First-principles data

Crystal	Symmetry	System	Theory	Remark	Result
Mo(100) + 5.1 H/nm² (adsorbed on the bare surface)	-	removal of one surface atom as Mo(g), 0.79 nm^2 surface supercell	RPBE//r2SCAN+rVV10	not checked against measurements; a rebuilt layer, which a real surface needn't reach; an upper bound; r2SCAN+rVV10's magnetism here may be an artefact	removal energy (at the easiest site found, with any ligands taken from the surface) 6.07 eV
β-Si3N4(0001) with NH2 and NH coverages of 6.0 and 6.0 nm⁻²	-	band of the Si-N stretch of NH2 bonded to Si (mixed with the motion of the slab's own bonds; 6 modes per cell) at the reacting site before the step N-H* + HfBr4 → N-HfBr3* + HBr, supercell cross-section 1.5 nm²	rev-vdW-DF2	-	mean length of the stretching bonds 1.741 Å
ordered In0.5Al0.5P	P-4m2	silver dopant on an aluminum site (AgAl)	DD-RSH-CAM	a charge may not be stable; a further charge may be stable	highest stable charge 2 e
a-InZnO (In:Zn = 2:1)	-	O atom (bonded to 1 In and 3 Zn at 1.92 to 2.18 Å), melt-quench model no. 4, without defects	r2SCAN with semicore states	such values missed their lab check; a learned potential made the glass; the sign means little, as η is near 1	quadrupole coupling C_Q of ¹⁷O -2.39 MHz